Computed values

| crystal | symmetry | theory | remark | result |
|---|---|---|---|---|
| CePbKCl$_6$ | P-31c | r2SCAN+U | - | net magnetic moment μ 0.11 μ_B/atom |
| PaIO$_6$ | R-3 | r²SCAN | - | E$_f$ -1.78 eV per atom |
| RaGeF$_6$ | R-3 | r²SCAN | - | mean net atomic charge of Ra from Bader analysis 1.82 e; mean net atomic charge of Ge from Bader analysis 2.80 e; mean net atomic charge of F from Bader analysis -0.77 e |
| Pt$_6$CaB$_4$ | P-3m1 | r²SCAN | - | mean net atomic charge of Ca from Bader analysis 1.57 e; mean net atomic charge of Pt from Bader analysis -0.46 e; mean net atomic charge of B from Bader analysis 0.29 e |
| AlInPd$_2$Ni$_2$Ti$_2$ | P-4m2 | r²SCAN | - | density of states at the Fermi level 0.79 per eV per atom |
| NiSmAs | P-6m2 | r²SCAN | 4f levels left out | calculated band gap E$_g$ 0.00 eV |
| Ni$_4$Ta$_3$Si$_4$ | Immm | r²SCAN | - | Drude plasma frequency 3.26 eV; v$_F$,rms 2.73 ×10⁵ m/s; figure of merit ρ$_{0λ}$ 13.6 ×10⁻¹⁶ Ω m²; smallest principal plasma frequency 2.73 eV; max. plasma freq. 3.81 eV; product of resistivity and electron mean free path along the most favourable axis 9.67 ×10⁻¹⁶ Ω m² |
| Pt2SbSe3 | P-3m1 | r²SCAN | - | selenium 4p occupation number per atom 4.3; centroid of the occupied Se 4p PDOS (E$_F$ = 0) -4.13 eV |
| Sn$_2$CuPd | P2$_1$/m | r²SCAN | - | density of states at the Fermi level 0.32 per eV per atom |
| ZrY$_5$ | Cm | r²SCAN | - | net magnetic moment μ 0.00 μ_B/atom |
| Ba2PaBr8 | C2/m | r2SCAN+rVV10 | - | net magnetic moment μ 0.09 μ_B/atom |
| Sc2Mg3Hf2 | Cmmm | r²SCAN | elastically unstable | stiffness coefficient c$_{11}$ 125 GPa; stiffness coefficient c$_{12}$ 24.1 GPa; stiffness coefficient c$_{13}$ 27.1 GPa; stiffness coefficient c$_{22}$ 135 GPa; stiffness coefficient c$_{23}$ 3.7 GPa; stiffness coefficient c$_{33}$ 121 GPa |
| Y6SbP2Se3 | C2/m | r²SCAN | - | Y-4d N(E$_F$) per eV per Y atom 0.53; Sb-5s N(E$_F$) per eV per Sb atom 0.005; Sb-5p N(E$_F$) per eV per Sb atom 0.11; P-3p N(E$_F$) per eV per P atom 0.046; Se-4p N(E$_F$) per eV per Se atom 0.067 |
| Li$_6$O(AsO$_4$)Br | F-43m | r²SCAN | - | ΔE(VB1–VB2) 0.00 eV |
| CuZnF4 | C2/c | HSE | - | largest sphere-integrated Cu moment magnitude 0.82 μB |
| SnCu$_2$Ca$_2$ | C2/c | r²SCAN | - | resistivity–mean free path product along the worst axis 65.3 ×10⁻¹⁶ Ω m² |
| BaNi5Sb3 | Cmcm | r²SCAN | - | zz component of the Ba electric-field-gradient tensor in its principal axis system -3.05 ×10²¹ V/m²; quadrupole asymmetry parameter for barium 0.62; abs(C$_Q$) for Ba 17.4 MHz; maximum barium nuclear quadrupole resonance (NQR) frequency 9.25 MHz |
| GaZn$_2$Pd$_4$Zr | P4/mmm | r²SCAN | - | interband contribution to ε$_2$ at 0.5 eV 38; interband contribution to ε$_2$ at 0.75 eV 32; interband contribution to ε$_2$ at 1 eV 23; interband contribution to ε$_2$ at 1.25 eV 25; interband contribution to ε$_2$ at 1.5 eV 15; interband contribution to ε$_2$ at 2 eV 12 |
| SnTi$_4$C$_2$As | P-6m2 | r²SCAN | - | mean net atomic charge of Ti from Bader analysis 1.55 e; mean net atomic charge of Sn from Bader analysis -0.88 e; mean net atomic charge of C from Bader analysis -2.06 e; mean net atomic charge of As from Bader analysis -1.19 e |
| YbRhB4 | Pbam | r²SCAN | - | zz component of the Rh electric-field-gradient tensor in its principal axis system 5.12 ×10²¹ V/m²; quadrupole asymmetry parameter for rhodium 0.60 |
| GaPd$_9$Nb$_2$ | P4/mmm | r²SCAN | - | zz component of the Nb electric-field-gradient tensor in its principal axis system 1.73 ×10²¹ V/m²; quadrupole asymmetry parameter for niobium 0.00; abs(C$_Q$) for Nb 13.4 MHz; maximum niobium nuclear quadrupole resonance (NQR) frequency 2.23 MHz; zz component of the Ga electric-field-gradient tensor in its principal axis system 0.33 ×10²¹ V/m²; quadrupole asymmetry parameter for gallium 0.00 |
| Nb$_2$RaFr$_2$O$_7$ | C2/m | r²SCAN | - | ΔE(VB1–VB2) 0.00 eV |
| GaAu$_5$Ag$_4$ | P-1 | r²SCAN | - | resistivity–mean free path product along the worst axis 12.8 ×10⁻¹⁶ Ω m² |
| CaFeTi2O6 | P42/nmc | r2SCAN+U | - | B/G 1.83; longitudinal sound velocity 8.96 km s⁻¹; shear-wave speed c$_s$ 5.04 km s⁻¹; average sound velocity 5.61 km s⁻¹; θ$_{Debye}$ 759 K; κ$_L$,min 2.2 W/m·K |
| Al$_6$Zn$_2$Sr | P4/mmm | r²SCAN | - | compression modulus 71 GPa |
| Ir$_2$RhTi | P4/mmm | r²SCAN | - | interband contribution to ε$_2$ at 3 eV 38; interband contribution to ε$_2$ at 5 eV 7.6 |
| CaRuP$_2$O$_8$ | C2/m | r²SCAN | - | ΔE$_{hull}$ 17 meV per atom; cohesive energy 5.48 eV per atom; volumetric mass density 3.77 g/cm^3 |
| Pt$_4$Rh$_5$Fe | P4/mmm | r²SCAN | - | d ln M/d ln V 1.50; bulk modulus 261 GPa |
| In$_3$ZnCa$_4$ | P4/mmm | r²SCAN | - | shear modulus G 24.5 GPa; Young's modulus E 60.4 GPa; ν 0.23; volumetric mass density 4.33 g/cm^3; bulk modulus 37.9 GPa; A$_U$ 2.0 |
| TlLiTeSe$_3$ | Cmcm | r2SCAN+rVV10 | - | mean net atomic charge of Li from Bader analysis 0.87 e; mean net atomic charge of Tl from Bader analysis 0.55 e; mean net atomic charge of Te from Bader analysis 0.83 e; mean net atomic charge of Se from Bader analysis -0.75 e |
| Al$_2$AgZr$_2$ | P4/mbm | r²SCAN | - | CIE 1976 lightness 78; CIELAB a* -1; color parameter b* 2; chroma C* 2 |
| GaNi$_2$Tm$_6$ | Immm | r²SCAN | - | Tm-5d N(E$_F$) per eV per Tm atom 0.78; Ni-3d N(E$_F$) per eV per Ni atom 0.35; Ga-4s N(E$_F$) per eV per Ga atom 0.027; Ga-4p N(E$_F$) per eV per Ga atom 0.26 |